Task: estimate the PET-OMat-S (machine-learned potential) result for barium tungsten sulfide (BaWS₄) (I4₁/a, No. 88).
Answer: formation enthalpy -1.04 eV atom⁻¹